Calculated properties

At the PET-OMAD-S (machine-learned potential) level, Ba2RhTaO6 (Fm-3m) shows an isotropic shear modulus μ (Hill approximation) of 97.67 GPa, a Hill-averaged Young's modulus of 247.3 GPa, a single-crystal elastic constant C11 of 345.7 GPa, a single-crystal elastic constant C12 of 91.42 GPa, a single-crystal elastic constant C44 of 81.81 GPa and a Poisson's ratio (Hill) of 0.266. At the PET-OMAD-S (machine-learned potential) level, rhombohedral Au1 La1 Pd2 (R-3m) shows an isotropic shear modulus μ (Hill approximation) of 13.32 GPa, a Hill-averaged Young's modulus of 37.63 GPa, a single-crystal elastic constant C11 of 135.8 GPa, a single-crystal elastic constant C12 of 74.09 GPa, a single-crystal elastic constant C13 of 39.81 GPa and a single-crystal elastic constant C33 of 91.90 GPa. At the SevenNet-0 (machine-learned potential) level, tetragonal C1 Cu1 La2 Ru1 (P4/mmm) shows an isotropic shear modulus μ (Hill approximation) of 13.92 GPa, a Hill-averaged Young's modulus of 39.61 GPa, a single-crystal elastic constant C11 of 121.2 GPa, a single-crystal elastic constant C12 of 54.33 GPa, a single-crystal elastic constant C13 of 46.47 GPa and a single-crystal elastic constant C33 of 267.6 GPa. According to PET-OMat-S+D3(BJ) (machine-learned potential), monoclinic Bi1 Sb3 Se4 Te2 (Pm) has an isotropic shear modulus μ (Hill approximation) of 19.21 GPa, a Hill-averaged Young's modulus of 48.89 GPa and a Poisson's ratio (Hill) of 0.272. At the r2SCAN meta-GGA level, monoclinic Al2 F1 H5 (C2) shows an isotropic shear modulus μ (Hill approximation) of 48.44 GPa, a Hill-averaged Young's modulus of 101.7 GPa, a frequency of the highest optical mode at Γ in the computed cell of 2066 cm⁻¹, a formation energy referenced to the R-3c phases of AlH3 and AlF3 of 23.74 meV per atom, a Poisson's ratio (Hill) of 0.049 and a polycrystalline longitudinal sound velocity of 7.483 km/s. According to PET-OMAD-S (machine-learned potential), tetragonal PTO has an isotropic shear modulus μ (Hill approximation) of 42.77 GPa, a Hill-averaged Young's modulus of 107.9 GPa, a single-crystal elastic constant C11 of 228.6 GPa, a single-crystal elastic constant C12 of 100.0 GPa, a single-crystal elastic constant C13 of 71.34 GPa and a single-crystal elastic constant C33 of 48.43 GPa. In the lab, PbTiO3 (P4mm) shows a Young's modulus of 81 GPa (298 K), a C11 of 237 GPa (tetragonal), a C12 of 90 GPa (tetragonal), a C13 of 70 GPa (tetragonal) and a C33 of 70 GPa (single crystal, Brillouin scattering). At the PET-OMat-S (machine-learned potential) level, tetragonal Al1 C2 Hf2 In1 Sc4 (I4/mmm) shows an isotropic shear modulus μ (Hill approximation) of 92.11 GPa, a Hill-averaged Young's modulus of 217.2 GPa, a frequency of the highest optical mode at Γ in the computed cell of 582.9 cm⁻¹, a formation energy referenced to the P4/mmm phases of Sc2HfInC and Sc2HfAlC of 1.802 meV per atom, a Poisson's ratio (Hill) of 0.179 and a polycrystalline longitudinal sound velocity of 6.082 km/s. According to MACE-MPA-0 (machine-learned potential), tetragonal P1 Pd1 Ru1 (P4/nmm) has an isotropic shear modulus μ (Hill approximation) of 41.44 GPa, a Hill-averaged Young's modulus of 113.3 GPa, a single-crystal elastic constant C11 of 200.3 GPa, a single-crystal elastic constant C12 of 97.50 GPa, a single-crystal elastic constant C13 of 102.5 GPa and a single-crystal elastic constant C33 of 298.6 GPa. According to r2SCAN meta-GGA, rhombohedral S7 Te1 Ti4 (R3m) has an isotropic shear modulus μ (Hill approximation) of 29.22 GPa, a Hill-averaged Young's modulus of 73.17 GPa, a single-crystal elastic constant C11 of 84.22 GPa, a single-crystal elastic constant C12 of 29.34 GPa and a single-crystal elastic constant C13 of 28.57 GPa. According to PBEsol+D3(BJ), SrGa2P2 (R-3m) has an isotropic shear modulus μ (Hill approximation) of 46.80 GPa, a Hill-averaged Young's modulus of 114.8 GPa, a single-crystal elastic constant C11 of 145.1 GPa, a single-crystal elastic constant C12 of 32.98 GPa, a single-crystal elastic constant C13 of 38.08 GPa and a single-crystal elastic constant C33 of 122.3 GPa. At the SevenNet-0 (machine-learned potential) level, orthorhombic N2 O1 Sc1 Ta1 (Ima2) (remark: doubtful) shows an isotropic shear modulus μ (Hill approximation) of 84.64 GPa, a Hill-averaged Young's modulus of 225.2 GPa, a Poisson's ratio (Hill) of 0.330, a polycrystalline longitudinal sound velocity of 6.649 km/s, a transverse acoustic velocity vT in polycrystalline form of 3.346 km/s and a ΘD (elastic) of 489.9 K. At the SevenNet-0 (machine-learned potential) level, IrNiGeSi (Pmc21) (remark: doubtful: it relaxed to a cell whose proportions differ from the given one's by over 8%) shows an isotropic shear modulus μ (Hill approximation) of 39.78 GPa, a Hill-averaged Young's modulus of 110.2 GPa, a Poisson's ratio (Hill) of 0.386, a polycrystalline longitudinal sound velocity of 4.502 km/s, a transverse acoustic velocity vT in polycrystalline form of 1.942 km/s and a ΘD (elastic) of 272.1 K. At the PET-OMAD-S (machine-learned potential) level, hexagonal Hf1 Pd1 Si1 (P-62m) shows an isotropic shear modulus μ (Hill approximation) of 76.25 GPa, a Hill-averaged Young's modulus of 197.9 GPa, an E − E(Pnma) of 47.55 meV per atom, a Poisson's ratio (Hill) of 0.298, a polycrystalline longitudinal sound velocity of 4.925 km/s and a transverse acoustic velocity vT in polycrystalline form of 2.642 km/s. According to GGA-PBEsol, monoclinic Ba3 Cu6 Mg1 Zn2 (C2/m) has an isotropic shear modulus μ (Hill approximation) of 20.63 GPa, a Hill-averaged Young's modulus of 54.16 GPa, a frequency of the highest optical mode at Γ in the computed cell of 306.0 cm⁻¹, a formation energy referenced to the R-3m phases of BaMgCu2 and BaZnCu2 of 6.155 meV per atom, a Poisson's ratio (Hill) of 0.313 and a polycrystalline longitudinal sound velocity of 3.585 km/s. According to PET-OMat-S+D3(BJ) (machine-learned potential), tetragonal Se4 Sr5 Te1 (I4/m) has an isotropic shear modulus μ (Hill approximation) of 27.01 GPa, a Hill-averaged Young's modulus of 66.35 GPa, a single-crystal elastic constant C11 of 91.11 GPa, a single-crystal elastic constant C12 of 20.58 GPa, a single-crystal elastic constant C13 of 10.93 GPa and a single-crystal elastic constant C33 of 99.33 GPa. According to GGA-PBEsol, hexagonal CsMgCl3 (P63/mmc) has an isotropic shear modulus μ (Hill approximation) of 7.02 GPa, a Hill-averaged Young's modulus of 18.43 GPa, a single-crystal elastic constant C11 of 29.06 GPa, a single-crystal elastic constant C12 of 9.94 GPa and a single-crystal elastic constant C13 of 4.35 GPa. According to PET-MAD-S 1.6 (machine-learned potential), trigonal Cd1 Mg1 O3 Zn1 (P3m1) has an isotropic shear modulus μ (Hill approximation) of 28.89 GPa, a Hill-averaged Young's modulus of 80.26 GPa, a single-crystal elastic constant C11 of 170.1 GPa, a single-crystal elastic constant C12 of 88.45 GPa, a single-crystal elastic constant C13 of 88.62 GPa and a single-crystal elastic constant C33 of 221.9 GPa. At the PET-MAD-S 1.6 (machine-learned potential) level, ScVN2 (R-3m) shows an isotropic shear modulus μ (Hill approximation) of 162.2 GPa, a Hill-averaged Young's modulus of 401.8 GPa, a single-crystal elastic constant C11 of 467.1 GPa, a single-crystal elastic constant C12 of 152.2 GPa, a single-crystal elastic constant C13 of 153.8 GPa and a single-crystal elastic constant C33 of 454.4 GPa. At the Stillinger-Weber (force field) level, rhombohedral Cd6 S7 Zn1 (R3m) shows an isotropic shear modulus μ (Hill approximation) of 41.18 GPa, a Hill-averaged Young's modulus of 102.4 GPa, a single-crystal elastic constant C11 of 125.4 GPa, a single-crystal elastic constant C12 of 38.40 GPa, a single-crystal elastic constant C13 of 35.37 GPa and a single-crystal elastic constant C33 of 128.3 GPa. At the EAM (force field) level, tetragonal Au1 Cu1 Pd4 (P4/mmm) shows an isotropic shear modulus μ (Hill approximation) of 42.14 GPa, a Hill-averaged Young's modulus of 116.9 GPa, a single-crystal elastic constant C11 of 242.4 GPa, a single-crystal elastic constant C12 of 121.8 GPa, a single-crystal elastic constant C13 of 158.8 GPa and a single-crystal elastic constant C33 of 194.1 GPa. At the GGA-PBEsol level, tetragonal Ge1 N1 Ni1 Sr1 (P4/nmm) shows an isotropic shear modulus μ (Hill approximation) of 50.06 GPa, a Hill-averaged Young's modulus of 129.6 GPa, a single-crystal elastic constant C11 of 157.5 GPa, a single-crystal elastic constant C12 of 75.59 GPa, a single-crystal elastic constant C13 of 70.03 GPa and a single-crystal elastic constant C33 of 202.1 GPa. According to PET-OMat-S (machine-learned potential), ScCoIr2B2 (Cccm) has an isotropic shear modulus μ (Hill approximation) of 109.7 GPa, a Hill-averaged Young's modulus of 286.0 GPa, a frequency of the highest optical mode at Γ in the computed cell of 806.5 cm⁻¹, a Poisson's ratio (Hill) of 0.303, a polycrystalline longitudinal sound velocity of 5.805 km/s and a transverse acoustic velocity vT in polycrystalline form of 3.084 km/s. At the PET-MAD-S 1.6 (machine-learned potential) level, rhombohedral C3 In2 N6 (R32) shows an isotropic shear modulus μ (Hill approximation) of 23.46 GPa, a Hill-averaged Young's modulus of 64.14 GPa, a single-crystal elastic constant C11 of 82.43 GPa, a single-crystal elastic constant C12 of 44.84 GPa, a single-crystal elastic constant C13 of 85.62 GPa and a single-crystal elastic constant C33 of 301.8 GPa. According to MACE-MPA-0 (machine-learned potential), orthorhombic Al3 As1 B1 P3 (Pmm2) has an isotropic shear modulus μ (Hill approximation) of 41.03 GPa, a Hill-averaged Young's modulus of 106.7 GPa, a Poisson's ratio (Hill) of 0.300, an empirical-model Hv of 6.196 GPa, a polycrystalline longitudinal sound velocity of 7.105 km/s and a transverse acoustic velocity vT in polycrystalline form of 3.794 km/s.